| formula | symmetry | case | functional | remark | result |
|---|---|---|---|---|---|
| Fr3FeF6 | Fm-3m | (110) surface, 10.1 Å film | DFT-r2SCAN | - | specific surface energy 0.27 J/m² |
| CsTl2NbTe4(001) surface | I-42m, #121 | 4.5 Å slab | DFT-HSE06 | - | specific surface energy 0.08 J/m² |
| Rb3LuF6 | C2/m | (010) surface, 9.9 Å film | DFT-PBEsol | - | specific surface energy 0.29 J/m² |
| Nb4AuSiC2(11-20) surface | P-6m2, #187 | 7.9 Å slab | DFT-r2SCAN | - | density of electronic states g(E) within roughly 0.2 eV on either side of the Fermi level 0.562 states/eV per atom |
| Co2Ge | P4/nmm | (001) surface, 17.5 Å film | r²SCAN+rVV10 | - | specific surface energy 1.42 J/m² |
| Ga6NP3As2 | Pm, #6 | - | WC | - | calculated Eg 0.00 eV |
| WMo2SSe5 | Cm | sheet, 1 layer | DFT (LDA) | - | average electron effective mass 0.50 mₑ |
| Ir2Si | Pnma | (001) surface, 3.8 Å film | DFT-r2SCAN | - | density of electronic states g(E) within roughly 0.2 eV on either side of the Fermi level 1.003 states/eV per atom |
| ZrCoBC(100) surface | P4/nmm, #129 | 10.1 Å slab | optB86b-vdW | - | density of electronic states g(E) within roughly 0.2 eV on either side of the Fermi level 0.504 states/eV per atom |
| ScZr4In | C2/m | Nb substituting for Sc, 1 in 6 | DFT-PBEsol | - | ΔE_sub 0.60 eV |
| InGa2AlS6 | C2/c, #15 | - | DFT-HSE06 | - | lattice parameter along the a axis 11.95 Å; lattice parameter b 10.95 Å; c lattice constant 6.367 Å; crystallographic density Dx 3.860 g/cm^3; nearest-neighbor distance averaged over all atoms 2.318 Å; interaxial angle β in the conventional cell 102.1 ° |
| Zn4S2SeTe | Pm, #6 | -2.4% biaxial epitaxial strain on (001), i.e. {10-10} referred to the hexagonal parent cell | DFT-HSE06 | - | calculated largest Eg near the Fermi energy 1.679 eV; calculated energy separation between the highest filled and lowest empty states 1.679 eV |
| α-TiAu | - | substitutional Na impurity at the Ti site, with 5% sodium | MS-B86bl | - | density of electronic states g(E) within roughly 0.4 eV on either side of the Fermi level 0.669 states/eV per atom |
| Sc6Zn5Sn | Cmmm, #65 | - | PET-MAD-S 1.6 (machine-learned potential) | - | wavenumber of the lowest-lying optical phonon at the Brillouin zone centre (negative if imaginary) 53.31 cm-1 |
| Au2Al(001) surface | Pnma, #62 | 13.3 Å slab | DFT-HSE06 | - | density of electronic states g(E) within roughly 0.2 eV on either side of the Fermi level 0.268 states/eV per atom |
| lacunar spinel Ti4GaS8(001) surface | - | 9.8 Å slab | DFT-PBEsol | - | density of electronic states g(E) within roughly 0.2 eV on either side of the Fermi level 0.450 states/eV per atom |
| Sr2PtNiO6(11-20) surface | R-3, #148 | 5.6 Å slab | HSEsol | - | ionization potential 6.07 eV |
| ZrTe2S | P21/m, #11 | - | r²SCAN+D3(BJ) | - | formation energy from the elements -1.02 eV per atom |
| Ag2Al | C2/c | (001) surface, 9.2 Å film | DFT-PBEsol | - | specific surface energy 0.99 J/m² |
| Sc6WSb2(10-10) surface | P-62m, #189 | 13.1 Å slab | DFT-HSE06 | doubtful: it includes the strain energy of another functional's geometry | specific surface energy 1.00 J/m² |
| Mg2Cd2S2TeSe | Pm | - | DFT-r2SCAN | - | crystallographic density Dx 4.149 g/cm^3; nearest-neighbor distance averaged over all atoms 2.530 Å; lattice parameter along the a axis 6.909 Å; lattice parameter b 4.283 Å; c lattice constant 7.360 Å; interaxial angle β in the conventional cell 90.16 ° |
| tetragonal perovskite lead titanate | - | substitutional Rh impurity at the Pb site, substitution level 1/8 | HSEsol | doubtful | calculated largest Eg near the Fermi energy 2.081 eV |
| ScAgTiSe4 | Imma, #74 | - | TM | doubtful: it includes the strain energy of another functional's geometry | formation energy from the elements -1.07 eV per atom |
| PdCu2Sn2 | P-6m2 | (11-20) surface, 8.8 Å film | vdW-DF-cx | doubtful: it includes the strain energy of another functional's geometry | specific surface energy 0.95 J/m² |
| Te5S | P1 | - | rVV10 | - | Hill shear modulus 13.29 GPa; isotropic Young's modulus in the Voigt–Reuss–Hill (VRH) scheme 33.84 GPa; largest normal-mode wavenumber at the simulation cell's Brillouin-zone center 215.7 cm-1; Poisson's ratio νH in the Hill approximation 0.273 |
| AuGaSe2(010) surface | Pna21, #33 | 8.5 Å slab | DFT-PBEsol | - | nearest-neighbor distance averaged over all atoms 2.427 Å; distance between the top and bottom atomic planes of the slab 7.898 Å; separation of the closest pair of atoms 2.402 Å |
| Sr2HfSnO6 | I4/m, #87 | - | DFT-PBEsol | - | calculated Eg 4.12 eV |
| HfNb2CN2 | I4mm, #107 | - | PET-OMAD-S (machine-learned potential) | - | formation energy from the elements -1.29 eV per atom |
| Zr5RuCo4 | P4/mmm | (110) surface, 9.0 Å film | MACE-MPA-0 (machine-learned potential) | - | specific surface energy 1.55 J/m² |
| V7Co | I4/mmm | - | DFT-r2SCAN | - | average volume per atom 12.7 Å3/atom |
| LaCoGe2 | Cmcm, #63 | - | HISS | - | calculated Eg 0.00 eV |
| Mn3TeO8 | P2 | neutral O interstitial, 24-atom cell | DFT-r2SCAN | - | density of electronic states g(E) within roughly 0.4 eV on either side of the Fermi level 0.185 states/eV per atom; spin polarization near the Fermi level 99.78 %; net spin magnetic moment per cell 22 μ_B; highest spin moment of any atom 3.396 μ_B |